Simulation summary

* orthorhombic C7H7BrOS (P212121, No. 19): r²SCAN+rVV10 shifted to the HSE06 gap refractive index at long wavelengths 1.77, electronic permittivity 3.14, refractive index at 589 nm 1.82, birefringence at long wavelengths 0.351, birefringence at 589 nm 0.394, Abbe number 25